{"formula": "MgZn4S3Te2", "sg": "Imm2", "case": "+2% [100] uniaxial strain, lateral dimensions fixed", "xc": "DFT-PBEsol", "total energy per atom referenced to zero strain [meV per atom]": 2.891, "uniaxial tensile stress (negative in compression) [GPa]": 1.961}
{"formula": "WMoS3Se", "sg": "P3m1", "case": "+2.4% uniaxial deformation along [0001]", "xc": "r2SCAN+D3(BJ)", "total energy per atom referenced to zero strain [meV per atom]": 1.335, "uniaxial tensile stress (negative in compression) [GPa]": 1.061}
{"formula": "CaPdAg4", "sg": "F-43m", "case": "-0.5% isotropic strain within the (111) plane", "xc": "SevenNet-l3i5 (machine-learned potential)", "total energy per atom referenced to zero strain [meV per atom]": 0.365, "avg. in-plane stress (+ = tension) [GPa]": -0.599}
{"formula": "AgBiOSe", "sg": "P4/nmm", "case": "-3% isotropic strain within the (110) plane", "xc": "DFT-r2SCAN", "total energy per atom referenced to zero strain [meV per atom]": 17.31, "avg. in-plane stress (+ = tension) [GPa]": -5.082}
{"formula": "AlBN2", "sg": "Pm", "case": "+2% [100] uniaxial strain, lateral dimensions fixed", "xc": "rVV10", "total energy per atom referenced to zero strain [meV per atom]": 2.849, "uniaxial tensile stress (negative in compression) [GPa]": 4.539}
{"formula": "Si3GeSn2", "sg": "I-4m2", "case": "under biaxial strain of +3% in the (001) plane, other dimensions fixed", "xc": "DFT (LDA)", "total energy per atom referenced to zero strain [meV per atom]": 20.47, "avg. in-plane stress (+ = tension) [GPa]": 4.067}
{"formula": "BaCdOSe", "sg": "P63mc", "case": "-0.75% isotropic strain within the (0001) plane", "xc": "r2SCAN+D4", "total energy per atom referenced to zero strain [meV per atom]": 0.849, "avg. in-plane stress (+ = tension) [GPa]": -0.722}
{"formula": "Rb2LiIrBr6", "sg": "P-3m1", "case": "-2.4% isotropic strain within the (11-20) plane", "xc": "DFT-PBEsol", "total energy per atom referenced to zero strain [meV per atom]": 2.837, "avg. in-plane stress (+ = tension) [GPa]": -0.669}
{"formula": "hexagonal-diamond Ge", "case": "-1.2% isotropic strain within the (11-20) plane", "xc": "Tersoff (force field)", "total energy per atom referenced to zero strain [meV per atom]": 3.674, "avg. in-plane stress (+ = tension) [GPa]": -2.213}
{"formula": "zinc-blende MgSe", "case": "+1% isotropic strain within the (110) plane", "xc": "DFT-r2SCAN", "total energy per atom referenced to zero strain [meV per atom]": 1.361, "avg. in-plane stress (+ = tension) [GPa]": 0.853}
{"formula": "rock-salt CaO", "case": "+1.6% isotropic strain within the (111) plane", "xc": "rigid-ion Morse (force field)", "total energy per atom referenced to zero strain [meV per atom]": 3.803, "avg. in-plane stress (+ = tension) [GPa]": 2.748}
{"formula": "B1 ZnO", "case": "under biaxial strain of +1.5% in the (110) plane, other dimensions fixed", "xc": "rigid-ion Morse (force field)", "total energy per atom referenced to zero strain [meV per atom]": 5.565, "avg. in-plane stress (+ = tension) [GPa]": 6.308}
{"formula": "rock-salt NbC", "case": "shear strain of +5.4% between the [110] and [001] directions", "xc": "MEAM (force field)", "total energy per atom referenced to zero strain [meV per atom]": 18.41, "shearing stress [GPa]": 9.080}
{"formula": "MgZnSSe", "sg": "R3m", "case": "-1.6% biaxial strain in the (10-10) plane", "xc": "PET-OMat-S+D3(BJ) (machine-learned potential)", "total energy per atom referenced to zero strain [meV per atom]": 3.400, "avg. in-plane stress (+ = tension) [GPa]": -1.511}
{"formula": "baddeleyite-type TiO2", "case": "shear strain of +1.5% between the [100] and [010] directions", "xc": "DFT-PBEsol", "total energy per atom referenced to zero strain [meV per atom]": 0.883, "shearing stress [GPa]": 1.975}
{"formula": "BaPtZn", "sg": "P63/mmc", "case": "+2% [11-20] uniaxial strain, lateral dimensions fixed", "xc": "PET-OMat-S (machine-learned potential)", "total energy per atom referenced to zero strain [meV per atom]": 2.490, "uniaxial tensile stress (negative in compression) [GPa]": 1.474}